First-principles data

When rhombohedral lanthanum oxide fluoride (#166) (300 K) is calculated with DFT-r2SCAN, the frequency below which heat is carried (50%) is 69 cm-1 and the frequency below which heat is carried (90%) is 178 cm-1.